compound	symmetry	functional	lowest ω_opt(Γ) (< 0 if imaginary) [cm^-1]	⟨ε_∞⟩	static refractive index n(0) averaged over directions
Li2TlPBr6	No. 148	DFT (PBEsol)	33.31	4.881	2.209